crystal  space group  functional  result
SrLaMnFeO6  R3  r²SCAN+U  max. atomic moment 3.91 μ_B; magnetisation μ0M 0.80 T; min(E_non-FM) − EFM 6 meV per magnetic atom
V5C4P  P-6m2, No. 187  PBE  V/N 9.8 A^3/atom